Simulation summary

Si(110):H (1 H per top Si), etch step Cl2(g) → Cl (on the site's neighbour Si) + Cl (on the site's own Si), with the surface's Si-Si parted (the first reaction of Cl2 near the Si-Si back bond of (*Si)(*SiH)2SiH), 1.25 nm² cell by r2SCAN+rVV10 => scissile Cl–Cl bond length in the transition-state geometry 2.29 Å